Task: estimate the AM05 result for the Ti-Ru compound TiRu₂ (space group Fd3̄m).
Answer: near-Fermi-level density of states (DOS, window half-width ≈ 0.2 eV) 1.202 states/eV per atom